Calculated properties

According to DFT-PBEsol, the band of the Si-O stretch of O bonded to Mo and Si (mixed with the Mo-O stretch of O bonded to Mo and Si; rock of CH3 bonded to C; one mode per cell) at the reacting site after the step O-MoCl4* + AlEt3 → O-MoEtCl3* + AlEt2Cl (earlier: MoCl5 binds at O-H and loses Cl as HCl) on α-cristobalite SiO2(101) with 4.9 single silanols per nm² (1.6 nm² cell) (remark: not checked against measurements; another conformer than in r2SCAN+rVV10; the product may have lower forms) has an infrared band strength per cell for out-of-plane polarisation of 320 km/mol.